Calculated properties

formula & case & functional & remark & distance covered in the barrier-crossing hop [angstrom] & maximum displacement of any glass atom between the initial and final states of the hop [angstrom] & E$_{TS}$ − E(shallower site) for that single hop at coarser settings [eV] & diffusion barrier of that individual hop from its more stable site, with coarser settings [eV] \\
\hline
amorphous SiO2 of ordinary density, built by bond switching & one CH4 molecule, at one cell's bottleneck, in a ring of 10 Si and 10 O atoms, centred 2.54 Å from the nearest atom of the undisturbed glass, closest contact H to O 2.16 Å & r²SCAN+rVV10 & the glass is a bond-switching model & 4.7 & 0.3 & 0.02 & 0.64 \\